Simulation summary

amorphous In-Ga oxide (In:Ga = 1:5), O atom (of a hydroxyl; neighbours Ga at 2.03 Å (which has 3 O), Ga at 2.05 Å (5 O), Ga at 2.18 Å (5 O); H at 0.987 Å; 0.99 Å from the defect) at interstitial H (charge -1; as a hydroxyl; nearest metals Ga at 2.5 Å, Ga at 2.5 Å, Ga at 2.6 Å, Ga at 2.6 Å and Ga at 3.0 Å) by r2SCAN ΔSCF (remark: a learned potential made the glass; metals trap two of the electrons, and in HSE06 such forms are almost never as stable as charge +1; without the cell's charged background, about 0.2 eV higher per unit of positive charge) → O 1s binding energy relative to the average for oxygen in the defect-free film 1.35 eV
cubic yttrium oxide, vanadium-for-Y substitution, charge +2, on the Y site with 6 O at 2.25 to 2.33 Å, atom: O with 1 V at 1.77 Å and 3 Y at 2.49 to 2.55 Å, 1.8 Å from the defect by PBEsol ΔSCF on r2SCAN geometries (remark: such values missed their lab check) → O 1s core-electron binding energy shift (ΔCEBE) relative to the pristine lattice 1.54 eV
amorphous oxide with a metal composition of In:Ga:Zn = 1:3:6, O atom (neighbours Zn at 1.96 Å (which has 4 O), Zn at 2.00 Å (4 O), Zn at 2.05 Å (4 O), Zn at 2.19 Å (4 O), In at 2.60 Å (6 O)), melt-quench model no. 5, without defects by HSE06 ΔSCF on r2SCAN geometries (remark: not checked against measurements; a learned potential made the glass) → O 1s binding energy relative to the average for oxygen in the defect-free film 0.13 eV
amorphous oxide with a metal composition of In:Ga:Zn = 1:4:1, O atom (neighbours Ga at 1.84 Å (which has 4 O), Zn at 1.98 Å (4 O), Zn at 2.09 Å (4 O), Zn at 2.16 Å (4 O)), melt-quench model no. 8, without defects by HSE06 ΔSCF on r2SCAN geometries (remark: not checked against measurements; a learned potential made the glass) → O 1s binding energy relative to the average for oxygen in the defect-free film 0.01 eV
bare Ag(111), O atom (in OH; bonded to H, and to 3 Ag of the surface) of the adsorbed product of the step H2O → OH* + H* (H2O dissociates at a bond to H), coverage 0.87 per nm² by PBEsol ΔSCF on r2SCAN+rVV10 geometries (remark: not checked against measurements; the product may have lower forms) → EB(O 1s) + Φ(adsorbate-free surface) − EB(O 1s of O bonded to 2 H in gas-phase H₂O) -5.04 eV
In₀.₅Ga₀.₅As(110) (clean surface), O atom (in O2; bonded to O, and to Ga of the surface) of reacted O3 (split into O2 (on As and Ga) and O (on As and Ga)), coverage = 0.69/nm2 by HSE06 ΔSCF on r2SCAN+rVV10 geometries (remark: not checked against measurements; the alloy is an ordered stand-in; other products may be lower; less sure, as electrons probably drifted into a level that the hole pulls down) → O 1s XPS binding-energy shift relative to O bonded to 2 O in O₃ gas -11.50 eV
In₂O₃ in the amorphous state, O atom (neighbours In at 2.05 Å (which has 4 O), In at 2.09 Å (5 O), In at 2.10 Å (6 O); 2.91 Å from the defect) at an O vacancy (charge 0; the missing O was bonded to 4 In; nearest metals In at 1.9 Å, In at 2.1 Å, In at 2.3 Å, In at 2.8 Å and In at 3.9 Å) by r2SCAN ΔSCF (remark: not checked against measurements; a learned potential made the glass; the structure isn't a minimum in HSE06; it may ionize in a larger cell) → O 1s binding energy relative to the average for oxygen in the defect-free film -0.20 eV
tetragonal ZrSiO₄ (zirconium silicate) (space group I4₁/amd, No. 141), P_Si–La_Zr center, charge -2, atom: O with 1 P at 1.57 Å, 1 Zr at 2.25 Å and 1 La at 2.35 Å, 1.5 Å from the defect by HSE06 ΔSCF on r2SCAN geometries (remark: such values missed their lab check) → O 1s core-electron binding energy shift (ΔCEBE) relative to the pristine lattice -0.49 eV
Pt(111), with a quarter layer of O in fcc hollows (2×2), O atom (in C9H9O3Ru; bonded to C; O-C 1.17 Å; one of 2 alike) of the adsorbed product of the step Ru(dmbd)(CO)3 → C9H9O3Ru* + H* (Ru(dmbd)(CO)3 dissociates at a C-H bond of one of the diene's methyls; dmbd = 2,3-dimethylbutadiene), coverage 0.94 per nm² by r2SCAN ΔSCF on r2SCAN+rVV10 geometries (remark: not checked against measurements; the program warned about the relaxation's electronic state; the product may have lower forms) → O 1s binding energy plus the adsorbate-free surface's work function, minus the 1s binding energy of O bonded to C in gas-phase Ru(dmbd)(CO)₃ -2.32 eV, initial-state part of the O 1s shift (relative to O bonded to C in gaseous Ru(dmbd)(CO)3, after adding the adsorbate-free surface's work function) 0.34 eV, final-state (screening) part of the O 1s shift (relative to O bonded to C in gaseous Ru(dmbd)(CO)3, after adding the adsorbate-free surface's work function) -2.66 eV
amorphous Ga-Zn oxide (Ga:Zn = 1:2), O atom (of a hydroxyl; neighbours Zn at 1.91 Å (which has 4 O), Zn at 2.03 Å (4 O), Zn at 2.19 Å (5 O); H at 1.027 Å; 1.03 Å from the defect) at interstitial H (charge -1; as a hydroxyl; nearest metals Zn at 2.2 Å, Zn at 2.4 Å, Zn at 2.5 Å, Zn at 2.6 Å and Zn at 2.7 Å) by r2SCAN ΔSCF (remark: a learned potential made the glass; metals trap two of the electrons, and in HSE06 such forms are almost never as stable as charge +1; includes a lasting rearrangement of the glass; without the cell's charged background, about 0.2 eV higher per unit of positive charge) → O 1s binding energy relative to the average for oxygen in the defect-free film 0.49 eV
rutile (titanium dioxide), vanadium-for-Ti substitution, charge +1, atom: O with 1 V at 1.76 Å and 2 Ti at 2.08 to 2.13 Å, 1.8 Å from the defect by r2SCAN ΔSCF (remark: such values missed their lab check) → O 1s core-electron binding energy shift (ΔCEBE) relative to the pristine lattice 0.35 eV, O 1s initial-state CLS vs. defect-free bulk 0.58 eV, final-state term of the O 1s CLS (referenced to the defect-free bulk) -0.23 eV
Al₂O₃ on In₃GaZn₂O₈ (both amorphous), O atom (bonded to 3 Al at 1.83 to 2.13 Å and 1 In at 2.36 Å; 2.3 Å from the defect's centre; 2.0 Å into the amorphous Al2O3 from the interface) at an O vacancy (charge 0; 1.2 Å into the amorphous Al2O3 from the interface) in a stack by r2SCAN ΔSCF on HSE06 geometries (remark: atoms' shifts narrowly missed their lab check; one small model of the interface) → O 1s BE shift vs. the same atom without the defect 0.52 eV
amorphous oxide with a metal composition of In:Ga:Zn = 3:2:1, O atom (neighbours Ga at 1.84 Å (which has 4 O), Ga at 2.08 Å (6 O), In at 2.13 Å (4 O), In at 2.39 Å (6 O)), melt-quench model no. 5, without defects by LAK ΔSCF on r2SCAN geometries (remark: not checked against measurements; a learned potential made the glass) → O 1s binding energy relative to the average for oxygen in the defect-free film 0.58 eV
Hf₀.₅Zr₀.₅O₂ on SiO₂ (both amorphous), O atom (bonded to 1 Si at 1.65 Å and 2 Hf at 2.09 to 2.58 Å; 3.5 Å from the defect's centre; 0.9 Å into the amorphous SiO2 from the interface) at interstitial H (charge +1; 2.0 Å into the amorphous SiO2 from the interface) in a stack by PBEsol ΔSCF on HSE06 geometries (remark: atoms' shifts narrowly missed their lab check; one small model of the interface; includes this model's interface dipole; not converged with the cell's size) → ΔEB(O 1s) referenced to the average line position inside the a-Hf₀.₅Zr₀.₅O₂ layer without the defect 1.11 eV, initial-state O 1s CLS vs. the mean line of the defect-free a-Hf₀.₅Zr₀.₅O₂ interior 0.37 eV
TiN(001)/a-Al₂O₃/TiN(001) (+5.2 O/nm²), O atom (bonded to 3 Al at 1.87 to 1.93 Å and 1 Ti at 2.20 Å; bonded to the added Al; 2.1 Å into the amorphous Al2O3 from the electrode's outer plane) at Al on N's site (2.1 Å into the amorphous Al2O3 from the electrode's outer plane) in a stack by LAK ΔSCF on r2SCAN geometries (remark: atoms' shifts narrowly missed their lab check; one small model of the interface; the stack has a lower, rebuilt form; includes a wider rearrangement of the stack; atoms move off their sites) → O 1s BE shift vs. the same atom without the defect 2.49 eV
clean Al(111), O atom (in C3NiO3; bonded to C; one of 3 alike) of the adsorbed product of the step Ni(CO)4 → Ni(CO)3* + CO*, coverage = 0.91/nm2 by r2SCAN ΔSCF on r2SCAN+rVV10 geometries (remark: not checked against measurements; the product may have lower forms) → O 1s BE shift (after adding the work function of the surface without adsorbates, reference: O attached to C in Ni(CO)₄ vapor) -3.27 eV, O 1s BE shift, initial-state part (adsorbate-free surface WF added, reference: O bonded to C in gas-phase Ni(CO)₄) -0.35 eV, O 1s BE shift due to final-state effects, referenced to O bound to C in Ni(CO)₄ vapor (WF of the adsorbate-free surface added to the BE) -2.92 eV
α-cristobalite SiO₂(101) surface with 4.9 single silanol groups per nm², O atom (in C2H6AlO; bonded to C and Al; accepting an H bond from O) of the adsorbed product of the step O-AlMe2* + N2O → O-AlMe(OMe)* + N2 (earlier: AlMe3 monomer binds at O-H and loses Me as CH4), coverage = 0.61/nm2 by PBEsol ΔSCF on r2SCAN+rVV10 geometries (remark: not checked against measurements; the product may have lower forms) → EB(O 1s) − EB(O 1s, O bonded to N in N₂O gas) -4.52 eV
SiO₂ on InGaZnO₄ (both amorphous), O atom (bonded to 1 N at 1.47 Å, 1 Ga at 1.93 Å and 1 In at 2.25 Å; bonded to the added N; 1.6 Å into the amorphous InGaZnO4 from the interface) at an O vacancy with added N (charge +1; 0.3 Å into the amorphous InGaZnO4 from the interface) in a stack by r2SCAN ΔSCF on HSE06 geometries (remark: atoms' shifts narrowly missed their lab check; one small model of the interface; includes a wider rearrangement of the stack) → ΔEB(O 1s) referenced to the average line position inside the a-InGaZnO₄ layer without the defect 1.53 eV
amorphous In-Zn oxide (In:Zn = 1:5), random atom, defect-free by r2SCAN ΔSCF (remark: not checked against measurements; a learned potential made the glass) → site-averaged oxygen 1s core-electron binding energy shift (ΔCEBE) for the 20 sites bonded to 1 indium and 3 zinc atoms, relative to the oxygen mean in the defect-free film -0.02 eV, mean shift in O 1s core-electron binding energy (ΔCEBE) across the 16 sites whose first coordination shell is 4 Zn, measured from the O average in the defect-free film 0.01 eV, mean Zn 2p binding energy of 12 sites minus that of all Zn atoms in the defect-free film -0.01 eV, shift in Zn 2p core-electron binding energy (ΔCEBE) from the Zn average of the film without defects, minimum of 12 sites -0.21 eV, shift in Zn 2p core-electron binding energy (ΔCEBE) from the Zn average of the film without defects, maximum of 12 sites 0.25 eV, Zn 2p XPS BE shift variability between sites (1 SD, n = 12) 0.16 eV
Ru(0001), with a full layer of H in fcc hollows, O atom (bonded to S) of intact adsorbed SO2, coverage 0.99 per nm² by r2SCAN ΔSCF on r2SCAN+rVV10 geometries (remark: not checked against measurements; a bond of the surface opens) → O 1s BE shift (after adding the work function of the surface without adsorbates, reference: O attached to S in SO₂ vapor) -4.84 eV, O 1s BE shift, initial-state part (adsorbate-free surface WF added, reference: O bonded to S in gas-phase SO₂) -1.33 eV, O 1s BE shift due to final-state effects, referenced to O bound to S in SO₂ vapor (WF of the adsorbate-free surface added to the BE) -3.51 eV
(110) silicon with HfO₂ over an interlayer of SiO₂, O atom (bonded to 1 Si at 1.64 Å and 2 Hf at 2.14 to 2.20 Å; 2.4 Å from the defect's centre; 0.6 Å into the amorphous SiO2 from the SiO2/HfO2 interface nearest the channel's upper face) at an O vacancy (charge 0; 1.5 Å into the amorphous HfO2 from the SiO2/HfO2 interface nearest the channel's upper face) in a stack by r2SCAN ΔSCF on HSE06 geometries (remark: atoms' shifts narrowly missed their lab check; one small model of the interface) → O 1s BE shift vs. the same atom without the defect 0.30 eV
tetragonal strontium titanate (space group I4/mcm, No. 140), Nb_Ti–Mg_Ti center, charge -1, atom: O with 1 Nb at 1.90 Å, 1 Mg at 2.01 Å and 4 Sr at 2.64 to 2.94 Å, 1.9 Å from the defect by r2SCAN ΔSCF (remark: such values missed their lab check) → O 1s XPS chemical shift vs. the equivalent site in the defect-free crystal 0.17 eV, O 1s binding energy minus its site-averaged value in the defect-free lattice 0.16 eV, initial-state term of ΔEB(O 1s) (defective minus perfect crystal, same site) -0.04 eV, screening contribution to the O 1s binding-energy shift with respect to the corresponding site in the pristine crystal 0.21 eV
amorphous oxide of Ga and Zn in the atomic ratio 2:1, O atom (neighbours Ga at 1.85 Å (which has 4 O), Ga at 1.87 Å (4 O), Ga at 1.92 Å (4 O); 3.99 Å from the defect) at an O vacancy (charge +2; the missing O was bonded to 2 Ga and 1 Zn; nearest metals Ga at 2.1 Å, Zn at 2.1 Å, Ga at 2.5 Å, Zn at 2.8 Å and Ga at 3.1 Å) by r2SCAN ΔSCF (remark: not checked against measurements; a learned potential made the glass; includes a lasting rearrangement of the glass; without the cell's charged background, about 0.2 eV higher per unit of positive charge) → O 1s binding energy relative to the average for oxygen in the defect-free film 0.48 eV
amorphous HfO2 on amorphous Al2O3, O atom (bonded to 4 Hf at 2.00 to 2.37 Å; 2.2 Å from the defect's centre; 2.2 Å into the amorphous HfO2 from the interface) at an O vacancy (charge 0; 0.5 Å into the amorphous HfO2 from the interface) in a stack by PBEsol ΔSCF on HSE06 geometries (remark: atoms' shifts narrowly missed their lab check; one small model of the interface) → ΔEB(O 1s) referenced to the average line position inside the a-HfO₂ layer without the defect 0.80 eV, initial-state O 1s CLS vs. the mean line of the defect-free a-HfO₂ interior 0.67 eV, core-hole relaxation contribution to the O 1s chemical shift vs. the defect-free a-HfO₂ interior average 0.13 eV
alpha-alumina, Y_Al–La_Al center, charge 0, atom: O with 4 Al at 1.89 to 2.14 Å and 1 La at 2.84 Å, 2.8 Å from the defect by HSE06 ΔSCF on r2SCAN geometries (remark: such values missed their lab check) → O 1s core-electron binding energy shift (ΔCEBE) relative to the pristine lattice 0.09 eV
amorphous oxide with a metal composition of In:Ga:Zn = 10:1:1, O atom (neighbours In at 2.11 Å (which has 5 O), In at 2.18 Å (5 O), In at 2.19 Å (5 O), In at 2.25 Å (6 O)), melt-quench model no. 7, without defects by HSE06 ΔSCF on r2SCAN geometries (remark: not checked against measurements; a learned potential made the glass) → O 1s binding energy relative to the average for oxygen in the defect-free film -0.09 eV
monoclinic HfO2(001) on amorphous SiO2, O atom (bonded to 3 Hf at 1.97 to 2.26 Å; 5.0 Å from the defect's centre; 2.0 Å into the monoclinic HfO2 from the interface) at a regular Si atom (as a self-trapping site) (charge -2; 1.4 Å into the amorphous SiO2 from the interface) in a stack by PBEsol ΔSCF on HSE06 geometries (remark: atoms' shifts narrowly missed their lab check; one small model of the interface; atoms move off their sites) → O 1s BE shift vs. the same atom without the defect -1.63 eV, initial-state component of the O 1s CLS vs. the same atom in the defect-free cell -0.98 eV, O 1s chemical shift due to final-state effects, relative to the same atom in the defect-free system -0.65 eV
film of SiO₂ on (110) Si₀.₇₅Ge₀.₂₅ fully strained to Si, O atom (bonded to 2 Si at 1.60 Å with an angle of 122°; 4.0 Å from the defect's centre; 2.6 Å into the amorphous SiO2 from the interface) at a Si dangling bond (backed by three Si, a centre of the Pb family) with N in place of the Si (charge 0; 1.2 Å into the Si0.75Ge0.25 from the interface) in a stack by PBEsol ΔSCF on HSE06 geometries (remark: atoms' shifts narrowly missed their lab check; one small model of the interface) → O 1s BE shift vs. the same atom without the defect -0.10 eV, initial-state component of the O 1s CLS vs. the same atom in the defect-free cell -0.28 eV, O 1s chemical shift due to final-state effects, relative to the same atom in the defect-free system 0.18 eV
gaseous tert-butanol (tBuOH), O atom (bonded to H and C), isolated-molecule calculation by CCSD(T) with a fixed core hole on r2SCAN+rVV10 geometries → O 1s chemical shift referenced to the oxygen atom bonded to 2 H in the free H₂O molecule -1.46 eV
TiN(001)/a-ZrO₂/TiN(001) (+5.2 O/nm²), O atom (bonded to 1 Ti at 1.87 Å and 2 Zr at 2.12 to 2.22 Å; 2.8 Å from the defect's centre; 1.9 Å into the amorphous ZrO2 from the electrode's outer plane) at F on O's site (1.9 Å into the amorphous ZrO2 from the electrode's outer plane) in a stack by LAK ΔSCF on r2SCAN geometries (remark: atoms' shifts narrowly missed their lab check; one small model of the interface) → O 1s BE shift vs. the same atom without the defect 0.15 eV
(001) silicon with Hf₀.₅Zr₀.₅O₂ over an interlayer of SiO₂, O atom (bonded to 2 Si at 1.61 to 1.70 Å with an angle of 160°; 1.7 Å from the defect's centre; at the Si/SiO2 interface at the channel's lower face) at a Si dangling bond (backed by two Si and one O) (charge -1; 0.1 Å into the Si from the Si/SiO2 interface at the channel's lower face) in a stack by HSE06 ΔSCF (remark: atoms' shifts narrowly missed their lab check; one small model of the interface) → O 1s BE shift vs. the same atom without the defect -1.09 eV
zinc-blende GaP (space group F-43m), O on P's site next to O on P's site, charge +2, atom: O with 3 Ga at 1.98 to 2.03 Å, part of the defect by r2SCAN ΔSCF (remark: such values missed their lab check; one k-point can split like atoms by about 0.3 eV) → O 1s XPS chemical shift vs. O on the P site (q = +1) 0.26 eV, initial-state term of ΔEB(O 1s) (reference: O on the P site, defect charge +1) 0.19 eV, final-state contribution to the O 1s core-level shift relative to O on the P site in charge state +1 0.07 eV